DFT results

Compound; System; Method; Remark; Result
reaction Ru(C2H5)Cp(CO)2* → Ru(C2H5)Cp(CO)* + CO* on Ru(10-15) precovered with 8.9 CO per nm²; cell cross-section 1.69 nm^2; harmonic transition-state theory on rev-vdW-DF2; "this method missed its lab check on clean surfaces' barriers; any barrier to entering the layer is left out; may be too fast, as any rise to the separated fragments isn't counted"; log10 of the probability of reaction per impinging gas molecule at 300 °C, provided the layer does not block it 0.0
the reaction Rh(acac)3* → Rh(CH3C(O)CHC(CH2)O)(acac)2* + H* on Rh(111) precovered with 11.4 Al per nm²; 1.57 nm² cell, acac: acetylacetonate; harmonic transition-state theory on rev-vdW-DF2; "this method missed its lab check on clean surfaces' barriers; the layer has a lower arrangement that the search missed; the surface itself rearranges; the search may have missed a lower arrangement of the layer; may be too fast, as any rise to the separated fragments isn't counted"; log10 of the probability of reaction per surface impingement from the gas at 300 °C 0.0
the reaction N2H4* → 2 NH2* on Mo(110) precovered with 1.8 CH2CHCHCH2 per nm²; 1.12 nm² cell; harmonic transition-state theory on rev-vdW-DF2; "this method missed its lab check on clean surfaces' barriers; the layer has a lower arrangement that the search missed; any barrier to entering the layer is left out"; log10 of the probability of reaction per impinging gas molecule at 300 °C, provided the layer does not block it 0.0